Simulation summary

At the r2SCAN level, arsenic replacing aluminum in rhombohedral AlF3 shows a nearest-neighbour distance d_NN of As (neighbour: F), charge +2 of 1.73 Å, a distance of the As atom from the lattice site, charge +2 of 0.00 Å, a nearest-neighbour distance d_NN of As (neighbour: F), charge 0 of 2.01 Å, a distance of the As atom from the lattice site, charge 0 of 0.01 Å, a nearest-neighbour distance d_NN of As (neighbour: F), charge -1 of 2.05 Å and a distance of the As atom from the lattice site, charge -1 of 0.02 Å.